First-principles data

formula	symmetry	case	theory	substitution energy [eV]
orthorhombic RuIrPtNiAl4	Pmmm	Zn(Pt), site fraction 1/4	DFT-PBEsol	2.0